Calculated properties

We ran harmonic transition-state theory on optB88-vdW//rev-vdW-DF2 on the reaction Al(C2H5)(Cp)* → Al(C2H5)* + (Cp)* on Al-terminated θ-CuAl2(001) (remark: the same calculation in rev-vdW-DF2 missed its lab check on barriers; a bond is so stretched that an adsorbate may be little more than its pieces; the saddle has no imaginary mode on a rigid slab) and found that its log10 k_fwd (s⁻¹) at 200 °C is 12.2, its log10 k_fwd (s⁻¹) at 300 °C is 12.2 and its log10 k_fwd (s⁻¹) at 400 °C is 12.2.
When S at a vacancy trap on the Ru sublattice of RuAl (space group No. 221) (7 Ru and 4 Al around S, one Al hop giving V_Al + Al_Ru, vacancy E_f included, S uptake from H2S with H2 evolution, removed Ru relative to its elemental phase) is calculated with r2SCAN (remark: not checked against measurements), the solution energy without ZPE correction is 1.49 eV and the solution energy E_sol including zero-point energy is 1.40 eV.
We ran transition-state theory on r2SCAN+rVV10 on the reaction [C5H7O2]* + Hf(OtBu)4 → OtBu* + [C5H7O2]Hf(OtBu)3* (Hf(OtBu)4 = tetrakis(tert-butoxo)hafnium) at a full inhibitor layer of acetylacetone (enol) (bound by Hacac + OH* → C5H7O2* + H2O; 3.3 per nm²), less one molecule per cell, on amorphous HfO2 surface with an OH density of 6.7 nm⁻² (supercell area 1.19 nm², p_gas = 10 Pa) (remark: not checked against measurements; an unconfirmed saddle; crowded by its periodic images; one patch of a glass that a learned potential made; with estimated vibrations) and found that its log10 of the attempt frequency for reaction from the adsorbed state in s⁻¹ at 250 °C is 8.8 and its log k (base 10, k in s⁻¹) for the surface reaction from the adsorbed state at 250 °C is -8.6.
When a Zn atom (neighbours O at 1.84, 1.93 and 1.95 Å; nearest metal Zn at 2.82 Å; 2.22 Å from the defect) at an O vacancy (charge +1; the missing O was bonded to 1 In, 1 Ga and 2 Zn; nearest metals In at 1.8 Å, Zn at 2.2 Å, Zn at 2.6 Å, Ga at 3.0 Å and Ga at 3.6 Å) in amorphous In-Ga-Zn oxide (In:Ga:Zn = 3:1:2) is calculated with r2SCAN (remark: a learned potential made the glass; this form is never the stable one in HSE06), the integrated s spin density within the atom's PAW sphere is 0.004 electrons, the spin-up minus spin-down p occupancy of the atom's PAW sphere is 0.011 electrons and the d component of the site-projected spin magnetisation (PAW sphere) is 0.010 electrons.
We ran ωB97M-V//r2SCAN+rVV10 on the reaction O-H* + Ru(EtCp)2 → O-Ru(EtCp)* + EtCpH (Ru(EtCp)2 = bis(ethylcyclopentadienyl)ruthenium) at a full inhibitor layer of (dimethylamino)trimethylsilane (bound by SiMe3(NMe2) + H* → SiC3H9* + C2H7N; 2.8 per nm²), less one molecule per cell, on amorphous SiO2 surface with an OH density of 4.1 nm⁻² (in-plane cell area 1.45 nm²) (remark: not checked against measurements; one patch of a glass that a learned potential made; the slab has a lower form) and found that its apparent activation energy relative to the separated reactants is 1.85 eV, its ΔE‡ (from the adsorbed state) is 2.74 eV, its final-state energy with products adsorbed, relative to reactants at infinite separation is 0.72 eV and its ΔE_rxn (separated reactants → separated products) is 2.04 eV.
We ran HSE06 on interstitial N next to interstitial N in 4H-SiC (space group P63mc) (4H polytype, charge -1, spin 1/2, about C1 symmetry, nucleus: N with 1 C at 1.38 Å and 3 Si at 1.80 to 2.01 Å, part of the defect and with the most spin) (remark: this charge is never the stable one) and found that its ¹⁴N principal hyperfine coupling constant (smallest in magnitude) is -8.09 MHz, its nitrogen-14 hyperfine interaction tensor eigenvalue with the middle absolute value is -8.81 MHz, its ¹⁴N hyperfine A-tensor eigenvalue with the largest absolute value is 58.5 MHz and its core-polarization contribution to the ¹⁴N isotropic hyperfine coupling constant is -22.5 MHz.
We ran PBEsol + Boltzmann transport with a constant mean free path on Ca3Ni4Ga4 (space group I-43m) (r2SCAN structure) (remark: the same calculation in r2SCAN missed its lab check) and found that its normal Hall coefficient at 295 K (low field, negative for n-type conduction) is -3.82 ×10⁻¹⁰ m³/C.
We ran r2SCAN on an O atom (bonded to 1 In, 1 Ga and 1 Zn; to 2 Ga and 1 Zn without the defect; 2.74 Å from the defect) at interstitial H (charge -1; as H on metal; nearest metals Ga at 1.6 Å, Ga at 2.4 Å, Zn at 2.5 Å, Zn at 3.0 Å and In at 3.5 Å) in a-InGaZnO (In:Ga:Zn = 2:2:1) (remark: such values missed their lab check; a learned potential made the glass; usually not the lowest form at this charge; includes a lasting rearrangement of the glass) and found that its NQCC C_Q for ¹⁷O is -4.99 MHz and its asymmetry parameter of the nuclear quadrupole interaction is 0.72.